DFT results

[PBEsol] Si: silicon with 1 As added and 2 Si removed, structure e92255: relative energy (starting structure = 0) = -0.11 eV